* CHfRu<sub>6</sub>Ti (space group F-43m, no. 216): MS-B86bl average DOS within approximately ±0.4 eV of the Fermi level 0.945 states/eV per atom, ΔH<sub>mix</sub> relative to Hf<sub>2</sub>Ru<sub>6</sub>C (Fm-3m) and Ti<sub>2</sub>Ru<sub>6</sub>C (Fm-3m) 8.714 meV atom⁻¹
* VPd8 (space group I4/mmm), Pt substituting for Pd (next to 10 Pd and 2 V), 1 in 24: r2SCAN+SOC average DOS within approximately ±0.4 eV of the Fermi level 0.996 states/eV per atom
* Ga<sub>3</sub>In<sub>2</sub>NiY<sub>3</sub> (space group P31m, no. 157), gallium-site zinc, sublattice concentration 1/9: GGA-PBEsol average DOS within approximately ±0.4 eV of the Fermi level 0.398 states/eV per atom
* As<sub>2</sub>MnNiSr (space group I-4m2, no. 119), manganese-site cobalt, sublattice concentration 1/5: GGA-PBEsol average DOS within approximately ±0.4 eV of the Fermi level 0.764 states/eV per atom, DOS spin polarization near E<sub>F</sub> 11.63 %, total spin magnetic moment of the cell 9.735 μB, highest spin moment of any atom 2.394 μB
* Co<sub>4</sub>NiPt (space group Pmm2, no. 25): GGA-PBEsol average DOS within approximately ±0.4 eV of the Fermi level 1.112 states/eV per atom, DOS spin polarization near E<sub>F</sub> -56.19 %, highest spin moment of any atom 1.769 μB
* As<sub>2</sub>BaCu<sub>6</sub> (space group P4/mmm, no. 123), arsenic-site germanium, x_Ge = 25%: SCAN average DOS within approximately ±0.4 eV of the Fermi level 0.323 states/eV per atom
* CdI2-type zirconium ditelluride, zirconium-site gallium, x_Ga = 11.1%: LDA average DOS within approximately ±0.4 eV of the Fermi level 0.372 states/eV per atom
* Pd14InSb (space group P4/mmm), neutral Pd vacancy (site 4 of 5), 32-atom cell: GGA-PBEsol average DOS within approximately ±0.4 eV of the Fermi level 1.131 states/eV per atom